Calculated properties

* TiNb10 in C2/m: MS-PBEl density of states within about 0.4 eV of the Fermi level 1.452 states/eV per atom
* Ca₂In₃ in Fdd2, substitutional magnesium on the indium site (site 1 of 2), 1/18 substitution: r2SCAN+SOC density of states within about 0.4 eV of the Fermi level 0.468 states/eV per atom
* majindeite (Mg₂Mo₃O₈): DFT (PBEsol) (remark: doubtful: a label or description may not fit the structure that was computed) density of states within about 0.4 eV of the Fermi level 0.076 states/eV per atom
* Ba₅CaSi₁₂ in R3m, middle dopant–dopant configuration: PET-OMat-S (machine-learned potential) (remark: doubtful: the result may have an error that comes from the set-up or the analysis) interaction energy of the pair (negative for attraction) -0.008 eV
* Pu₂O₂S(101̄1) surface in P3̄m1, 8.8 Å thick film: DFT (PBEsol) mean distance to the nearest neighbour 2.312 Å, distance between the film's outermost nuclei 7.752 Å, shortest distance between two atoms 2.125 Å
* IrGe₄ in C2/c, neutral interstitial iridium, calculated in a cell of 30 atoms: r2SCAN+SOC (remark: doubtful: the cells may differ in a second way, such as a distortion that only some of them made, so their differences needn't come from the stated change) density of states within about 0.4 eV of the Fermi level 0.221 states/eV per atom
* Y15AuO24 in R-3: r2SCAN+D3(BJ) (remark: doubtful) theoretical widest gap near the Fermi level 1.992 eV
* Ba3Fe2BiO9 in P-3m1, neutral Bi-on-Fe antisite, 30-atom cell, from the pure elements: r2SCAN+rVV10 (remark: doubtful: it includes the strain energy of another functional's geometry) formation energy 1.34 eV
* CaThBr₆ in Pmma, freestanding sheet, thickness 1 layer: rVV10 (remark: doubtful: a label or description may not fit the structure that was computed) ionization energy 6.54 eV
* Hf₆Sb₂As, thin (101̄0)-oriented layer, ~13 Å thick, indexed on the ordered crystal's axes: DFT (PBEsol) theoretical band gap 0.00 eV
* Zn₂Ti₃O₈ in C2/m, substitutional cadmium on the zinc site, 1/4 substitution: HSE06 hybrid DFT lattice constant a 10.58 Å, lattice constant b 6.001 Å, lattice constant c 5.068 Å, mean distance from the doped site to its 4 nearest neighbours 2.220 Å, change in volume per atom 2.725 %
* HfTaC₂(110) surface in P4/nmm, 11.3 Å thick film: DFT-LDA (remark: doubtful: it includes the strain energy of another functional's geometry) surface energy 2.06 J/m2
* Fe₅Co₃Pt₈ in Pm, substitutional gallium on the iron site (site 3 of 5), 1/10 substitution: DFT (PBEsol) density of states within about 0.4 eV of the Fermi level 0.861 states/eV per atom, spin polarisation near the Fermi level -46.29 %, net spin moment of the cell 43.08 μB, largest spin moment on one atom 3.033 μB
* W₂S₂SeTe in P3m1, substitutional polonium on the tellurium site (site 1 of 2), 1/8 substitution: optB88-vdW (remark: doubtful: it includes the strain energy of another functional's geometry) substitution energy 0.75 eV
* Sc₅Sb₄Se in Immm, neutral selenium on the antimony site (site 1 of 2), vs. pure elements, 30 atoms/cell: HSE06 hybrid DFT (remark: doubtful: it includes the strain energy of another functional's geometry) formation energy -1.05 eV
* MnTe₂ in P3̄m1, freestanding sheet, 2 ML: HSEsol theoretical band gap 0.00 eV
* rhombohedral SrUO₄, substitutional nitrogen on the oxygen site (10-fold site), 1/16 substitution: rev-vdW-DF2+U+SOC net spin moment of the cell 0.932 μB, largest spin moment on one atom 0.463 μB, largest orbital moment on one atom, in size 0.028 μB
* zinc blende HgSe in F4̄3m, substitutional tin on the mercury site, 1/16 substitution: DFT (PBEsol) substitution energy 0.28 eV
* Cu2MoSe4 in I-42m, sheet, 4 layers: r2SCAN+rVV10 cleavage energy 0.36 J/m2
* Ga₆Al₂P₄SbAs₃ in Cm: DFT (PBEsol) volume 22.1 Å³/atom
* Ca₂Pt₄CuGe₃ in P4̄m2: r2SCAN+SOC density of states within about 0.4 eV of the Fermi level 0.468 states/eV per atom
* BaTiAs₂O₈ in P3̄: r2SCAN meta-GGA (remark: doubtful: two programs disagree under PBEsol) mean distance from As to its 4 nearest neighbours 1.694 Å
* ordered Hf₀.₂₅Zr₀.₇₅Zn₂ in P3m1: r2SCAN meta-GGA lattice constant a 5.213 Å, lattice constant c 8.352 Å
* SbTeCl in P3m1, neutral tellurium on the chlorine site, vs. pure elements, 27 atoms/cell: PET-OMat-S+D3(BJ) (machine-learned potential) formation energy 1.61 eV